Computed values

We ran r²SCAN+rVV10 on amorphous Hf82Si13Y5 oxide (remark: a learned potential made the glass) and found that its mass density (ρ) is 8.315 g cm⁻³, its Young's modulus is 135 GPa, its average cation CN is 6.03, its mean bond length is 2.072 angstrom and its E$_{form}$ is -3.63 eV/atom.
We ran r²SCAN with HSE06's shift on IGTO glass (Sn:In:Ga = 48:30:22) (remark: a learned potential made the glass) and found that its index of refraction at 633 nm is 2.056.
We ran r2SCAN meta-GGA on W-doped ZrO$_{2}$ glass (17 cation % W) (remark: a learned potential made the glass) and found that its static dielectric constant is 20.7.
When amorphous Sn44Al34In22 oxide is calculated with r2SCAN meta-GGA (remark: a learned potential made the glass), the static dielectric constant is 13.0.
We ran r²SCAN+rVV10 on germanium-tellurium-selenium-sulfur glass (26 at.% Ge, 11 at.% Te, 45 at.% Se and 18 at.% S) (remark: a learned potential made the glass) and found that its mass density (ρ) is 3.973 g cm⁻³, its Young's modulus is 14.7 GPa, its mean coordination number ⟨r⟩ is 2.52, its mean bond length is 2.371 angstrom and its E$_{form}$ is -0.165 eV/atom.
We ran r2SCAN meta-GGA on glassy nickel-iron-zirconium (56 at.% Ni, 29 at.% Fe and 15 at.% Zr) (remark: a learned potential made the glass) and found that its mass density (ρ) is 8.196 g cm⁻³, its mean coordination number ⟨r⟩ is 12.4, its mean bond length is 2.620 angstrom and its E$_{form}$ is -0.107 eV/atom.
When Si-Zr-P-O glass (cation ratio Si:Zr:P = 72:23:5) is calculated with r2SCAN meta-GGA (remark: a learned potential made the glass), the static dielectric constant is 5.77.
When amorphous Ge31S36Te33 is calculated with r²SCAN+rVV10 (remark: a learned potential made the glass), the mass density (ρ) is 4.114 g cm⁻³, the Young's modulus is 19.5 GPa, the mean coordination number ⟨r⟩ is 2.63, the mean bond length is 2.431 angstrom and the E$_{form}$ is -0.124 eV/atom.